{"formula": "(11-20) Ta2NbWC3 surface", "sg": "R3m, rhombohedral", "case": "4.6 Å slab", "xc": "HSE06 hybrid DFT", "remark": "doubtful: it includes the strain energy of another functional's geometry", "specific surface energy [J/m²]": 3.27}